- AgAuZnSiS4 (I-4), -1% biaxial strain in the (001) plane: PBEsol mean electron effective mass 0.15 electron masses
- Ta2O5 (P-1), on the lattice of V2O5: rev-vdW-DF2 mean electron effective mass 0.91 electron masses